First-principles data

α-Al2O3 (R-3c), C on Al's site next to C on O's site, charge 0, spin 1/2, about C1 symmetry, nucleus: O with 1 C at 1.37 Å and 3 Al at 2.00 to 2.16 Å, 2.36 Å from the atom with the most spin
functional: HSE06 hybrid DFT
net p-electron spin within the atom's projector augmented-wave sphere: 0.024 electrons

HfSiO4 (hafnium(IV) silicate) (I41/amd, no. 141), pair made of a Si-on-Hf antisite and a Ti substitutional on Hf, charge -1, spin 1/2, about Cs symmetry, nucleus: O with 1 Si at 1.63 Å, 1 Ti at 2.11 Å and 1 Hf at 2.23 Å, 2.11 Å from the atom with the most spin, mean of 2 alike
functional: HSE06 hybrid DFT
net p-electron spin within the atom's projector augmented-wave sphere: -0.005 electrons

2H-aluminium nitride, K substitutional on Al, charge +1, spin 3/2, about C3v symmetry, nucleus: N with 3 Al at 1.89 to 1.91 Å and 1 K at 2.33 Å, with the most spin, mean of 3 alike
functional: HSE06 hybrid DFT
remark: a state with opposed spins is lower; the ground state is unsure
net p-electron spin within the atom's projector augmented-wave sphere: 0.523 electrons

hexagonal germanium(IV) oxide, pair made of a F substitutional on O and a vacant O site, charge 0, spin 1/2, about C1 symmetry, nucleus: O with 2 Ge at 1.73 to 1.78 Å, 1.78 Å from the atom with the most spin, the higher in isotropic coupling's size of 2 such
functional: HSE06 hybrid DFT
remark: this charge is never the stable one
net p-electron spin within the atom's projector augmented-wave sphere: 0.058 electrons

monoclinic zirconium(IV) oxide, pair made of a Sc substitutional on Zr and a Sc substitutional on Zr, charge -1, spin 1/2, about C1 symmetry, nucleus: O with 2 Zr at 2.02 to 2.13 Å and 1 Sc at 2.06 Å, 2.79 Å from the atom with the most spin
functional: HSE06 hybrid DFT
remark: this charge is never the stable one
net p-electron spin within the atom's projector augmented-wave sphere: 0.021 electrons